DFT results

SevenNet-l3i5 (machine-learned potential) predicts that orthorhombic Hf₄CN₃ (Amm2) has an energy of formation of -1.2 eV/atom.

TM predicts that rhombohedral SrPdZn₂ (R3m) (remark: doubtful: it includes the strain energy of another functional's geometry) has an energy of formation of -0.3 eV/atom.

PBEsol+D3 gives rhombohedral KMg₄Sb₃ (R3̄m) a lowest optical phonon at the zone centre (negative if imaginary) of 54.66 cm⁻¹.

DFT (r2SCAN) gives Sr2Ag3In (Cm) (at 3 GPa) (remark: without LO-TO splitting) a top optical phonon of 154 cm-1.

HISS gives fcc Ir (Fm-3m) (+0.8% uniaxial strain along [110]) a density of states within about 0.2 eV of the Fermi level of 0.643 states/eV per atom and a mean Fermi velocity of 10.17 10⁵ m/s.

HSEsol predicts that ThCr2Si2-type LaNi₂As₂ (ε_biax = +1.5% in the (001) plane) has a density of states within about 0.2 eV of the Fermi level of 0.299 states/eV per atom, an energy relative to the unstrained cell of 4.988 meV/atom and a mean in-plane stress, positive in tension of 3.322 GPa.

DFT-PBEsol predicts that tetragonal K₂CdGeTe₄ (I4̄) (remark: doubtful: the cell is unstable against strain in DFT) has an elastic constant C11 of 38.66 GPa, an elastic constant C12 of 16.34 GPa, an elastic constant C13 of 12.94 GPa, an elastic constant C33 of 15.83 GPa and an elastic constant C44 of 5.98 GPa.

MACE-MPA-0 (machine-learned potential) predicts that cubic IrRhAl₂ (Fm3̄m) has an energy of formation of -1.0 eV/atom.